Simulation summary

Q: What does PBE0@PBE give for the (11-20) face of ordered Ge0.25Si0.75 (space group P3m1) (hydrogen-terminated film, 5.8 Å thick)?
A: The theoretical energy band gap is 3.5 eV.

Q: What does r2SCAN+rVV10 give for the (110) face of Al2GaScP4 (space group P4/mmm) (t_film = 7.7 Å)?
A: The work function φ is 4.7 eV.

Task: estimate the DFT (PBEsol) result for W2P3N (space group Cm).
Answer: average volume per atom 14 Å³ per atom

Task: estimate the r2SCAN meta-GGA result for Sn-site Sb (14-fold site) in Sn2CuAgNi4 (space group P4/mmm) (25% Sb-doped).
Answer: D(E) averaged from about 0.4 eV below to about 0.4 eV above EF 0.555 states/eV per atom